Computed values

| crystal | system | theory | remark | result |
|---|---|---|---|---|
| Co(CO)3(NO) on the hydroxylated (-111) facet of monoclinic-phase ZrO2 bearing 4.5 bridging OH nm⁻² | undissociated, 0.75 molecules/nm² | r2SCAN+rVV10 | - | net Bader charge of the adsorbate -0.03 e; E_vac(after adsorption) − E_vac(before adsorption) -0.25 eV |
| Ru(EtCp) adsorbed on Ru/Si-terminated CsCl-type RuSi(110) | - | rev-vdW-DF2 | - | net Bader charge of the adsorbate -0.08 e; work-function difference between the surface with and without the adsorbate, one adsorbate per 0.97 nm² -1.11 eV; harmonic ν_max of the adsorbate 3147 1/cm |
| Si(nPr)Cl3 adsorbed on Si0.5Ge0.5(100)-(2×1), with one H on each dimer atom | undissociated, 0.82 molecules/nm² | r2SCAN+rVV10 | one random arrangement of the alloy | net Bader charge of the adsorbate -0.03 e; E_vac(after adsorption) − E_vac(before adsorption) -0.16 eV |
| SiMe4 adsorbed on hydroxylated α-Al2O3(0001), with 15.3 bridging OH per nm² | undissociated, 0.73 molecules/nm² | r2SCAN+rVV10 | - | net Bader charge of the adsorbate 0.00 e; E_vac(after adsorption) − E_vac(before adsorption) 0.25 eV |
| InMe3 adsorbed on hydroxylated monoclinic HfO2(-111), with 2.3 terminal OH, 2.3 bridging OH and 2.3 H2O per nm² | coverage 0.76 per nm², intact | r2SCAN+rVV10 | a bond of the surface opens | net Bader charge of the adsorbate -0.05 e; E_vac(after adsorption) − E_vac(before adsorption) 0.05 eV |
| hexafluorobutadiene adsorbed on Si(100)-(2×1), with one Cl on each dimer atom | undissociated, 0.85 molecules/nm² | r2SCAN+rVV10 | - | net Bader charge of the adsorbate -0.01 e; E_vac(after adsorption) − E_vac(before adsorption) -0.03 eV |
| trisilylamine adsorbed on bare TiN(111), ending in Ti | undissociated, 1.08 molecules/nm² | r2SCAN+rVV10 | may include a change of the slab's magnetic state; the slab's magnetism is unchecked; the slab's magnetism is probably much exaggerated; at best metastable, as a reacted form is lower in r2SCAN+rVV10 | net Bader charge of the adsorbate -3.07 e; adsorbate-induced work-function shift, Δφ -0.02 eV; magnitude of the net Hirshfeld spin moment on the adsorbate 0.10 Bohr magnetons |
| CO2 adsorbed on amorphous InGaZnO4 with 6.9 OH per nm² | coverage 0.86 per nm², intact | r2SCAN+rVV10 | one small patch, and a learned potential made the glass; the surface is metastable, as it has a lower form; at best metastable, as a reacted form is lower in r2SCAN+rVV10; a bond of the surface opens | net Bader charge of the adsorbate -0.20 e; E_vac(after adsorption) − E_vac(before adsorption) 0.79 eV |
| NH2 on clean GaN(10-10) | undissociated, 1.01 molecules/nm² | r2SCAN+rVV10 | - | net Bader charge of the adsorbate -0.50 e; E_vac(after adsorption) − E_vac(before adsorption) -0.61 eV; magnitude of the net Hirshfeld spin moment on the adsorbate 0.01 Bohr magnetons |
| MoHCp adsorbed on Si-terminated hexagonal MoSi2(10-11) | - | rev-vdW-DF2 | - | net Bader charge of the adsorbate 0.21 e; work-function difference between the surface with and without the adsorbate, one adsorbate per 1.07 nm² -0.75 eV; harmonic ν_max of the adsorbate 3163 1/cm |
| CH2OH/RhAl(110) with mixed Al/Rh termination | - | rev-vdW-DF2 | - | net Bader charge of the adsorbate -0.41 e; work-function difference between the surface with and without the adsorbate, one adsorbate per 1.01 nm² -0.57 eV; harmonic ν_max of the adsorbate 3582 1/cm |
| CCC adsorbed on the Mo (321) facet | - | rev-vdW-DF2 | - | net Bader charge of the adsorbate -2.18 e; work-function difference between the surface with and without the adsorbate, one adsorbate per 1.11 nm² 0.12 eV; harmonic ν_max of the adsorbate 1091 1/cm |
| Mo(HF)(NH)F5 adsorbate on the mixed molybdenum/nitrogen termination of beta-Mo2N(001) | - | rev-vdW-DF2 | a bond is so stretched that an adsorbate may be little more than its pieces; some starts fell apart, so it may be short-lived | net Bader charge of the adsorbate -1.59 e; work-function difference between the surface with and without the adsorbate, one adsorbate per 1.08 nm² 0.97 eV; harmonic ν_max of the adsorbate 3515 1/cm |
| SiH2Cl adsorbed on the mixed cobalt/silicon-terminated (100) face of CoSi already carrying 20.5 cobalt adatoms per square nanometer | supercell area of 1.17 nm² | rev-vdW-DF2 | an adsorbed state may be short-lived | net Bader charge of the adsorbate -0.12 e; ΔWF on adsorption 0.12 eV; harmonic ν_max of the adsorbate 1649 1/cm |
| SiHF on Si-terminated tetragonal WSi2(112) | - | rev-vdW-DF2 | the surface itself rearranges | net Bader charge of the adsorbate 0.08 e; work-function difference between the surface with and without the adsorbate, one adsorbate per 1.24 nm² 0.17 eV; harmonic ν_max of the adsorbate 2119 1/cm |
| methyl alcohol adsorbed on an uncovered ruthenium (0001) surface | undissociated, 0.99 molecules/nm² | r2SCAN+rVV10 | - | net Bader charge of the adsorbate 0.02 e; adsorbate-induced work-function shift, Δφ -0.80 eV |
| CF3COOH adsorbed on Ir(111), with a quarter layer of O in fcc hollows (2×2) | coverage 0.98 per nm², intact | r2SCAN+rVV10 | at best metastable, as a reacted form is lower in r2SCAN+rVV10; a bond of the surface opens | net Bader charge of the adsorbate 0.15 e; adsorbate-induced work-function shift, Δφ 0.33 eV |
| SiOH adsorbed on Si-terminated Mo3Si(110) | - | rev-vdW-DF2 | - | net Bader charge of the adsorbate -0.10 e; work-function difference between the surface with and without the adsorbate, one adsorbate per 1.35 nm² -0.10 eV; harmonic ν_max of the adsorbate 3697 1/cm |
| CHCHCHC adsorbed on Si-terminated HfSi(210) (axes b < c < a) | - | rev-vdW-DF2 | - | net Bader charge of the adsorbate -2.22 e; work-function difference between the surface with and without the adsorbate, one adsorbate per 1.07 nm² -0.26 eV; harmonic ν_max of the adsorbate 3069 1/cm |
| hexafluoroacetylacetone (enol) adsorbed on a free sheet of graphene | undissociated, 0.77 molecules/nm² | r2SCAN+rVV10 | - | net Bader charge of the adsorbate -0.05 e; adsorbate-induced work-function shift, Δφ 0.16 eV |
| C adatom on the Si-terminated (110) surface of Mo5Si3 | - | rev-vdW-DF2 | - | net Bader charge of the adsorbate -1.40 e; work-function difference between the surface with and without the adsorbate, one adsorbate per 1.01 nm² 0.10 eV; harmonic ν_max of the adsorbate 601 1/cm |
| HBr adsorbed on bare bixbyite Y2O3(111) | coverage 0.52 per nm², intact | r2SCAN+rVV10 | at best metastable, as a reacted form is lower in r2SCAN+rVV10 | net Bader charge of the adsorbate -0.01 e; E_vac(after adsorption) − E_vac(before adsorption) -0.17 eV |
| CF2 adsorbed on fluorinated bixbyite In2O3(111) with 3.4 bridging F per nm² | undissociated, 0.56 molecules/nm² | r2SCAN+rVV10 | electrons probably enter the slab's conduction band, so it's sensitive to the cell and method; at best metastable, as a reacted form is lower in r2SCAN+rVV10; a bond of the surface opens | net Bader charge of the adsorbate 1.01 e; E_vac(after adsorption) − E_vac(before adsorption) -0.17 eV |
| RuCp2 adsorbed on a free monolayer of h-BN | undissociated, 0.74 molecules/nm² | r2SCAN+rVV10 | - | net Bader charge of the adsorbate -0.01 e; E_vac(after adsorption) − E_vac(before adsorption) -0.04 eV |